First-principles data

We ran ωB97M-V/SMD//B3LYP-D4 with no outer waters on the aqueous conversion of [La(HO2)(OH)(H2O)6]⁺ (distorted capped square antiprismatic, singlet, ligand bound by 1 O and 1 OH, protonated at coordinated O) to [La(HO2)(OH)(H2O)3]⁺ (trigonal prismatic, singlet, ligand bound by 1 O and 1 OH, protonated at coordinated O) (balanced by liquid water; ligand, in any protonation state: peroxide) (remark: not checked against measurements) and found that its standard Gibbs energy change at 25 °C is -6.0 kJ/mol.
We ran HSE on an O vacancy near the interface of SiO2 on Si0.5Ge0.5(001) at the in-plane lattice constant of Si (4.5 Å deep in the a-SiO2 layer measured from interface 2, bonded to 2 Si) (remark: one site in one model) and found that its net spin moment (charge state 0) is 0.00 μB and its shortest distance across the vacancy, Si-Si (charge state 0) is 2.51 Å.